Simulation summary

gaseous PtCl2(PMe3), name: dichloro(trimethylphosphine)platinum; ωB97M-V//ωB97X-D3(BJ); Pt 5d weight in the excess-electron MO of the relaxed anion: 42 %; Cl 3p weight in the excess-electron MO of the relaxed anion: 29 %; Pt 6s weight in the excess-electron MO of the relaxed anion: 12 %; P 3p weight in the excess-electron MO of the relaxed anion: 8 %; portion of the geometry-optimised anion's extra-electron orbital falling outside the shells occupied in the free atoms: 5 %; root-mean-square (RMS) radius of the orbital occupied by the extra electron in the geometry-optimized anion: 2.0 angstrom